Simulation summary

| Formula | Theory | Remark | Reaction energy at infinite separation of the adsorbed species [eV] |
|---|---|---|---|
| *CH2OH → *HCHO + *H over Ru(10-15) | rev-vdW-DF2 | not checked against measurements | -0.48 |